Q: What does r2SCAN meta-GGA give for the Ti-C pair (Ti on Cu's site and interstitial C) in Cu in Fm-3m (108-site supercell, 1.93 Å apart, sharing 4 host neighbours, C beside 5 Cu)?
A: The relaxation volume change ΔV$_{rel}$ on pairing is 0.1 Å³, the maximum host-atom displacement is 0.15 Å, the Bader charge on Ti is 1.44 e, the minimum Ti-Cu distance is 2.53 Å, the offset Δr(Ti) from the lattice site is 0.13 Å and the Bader charge on C is -1.13 e.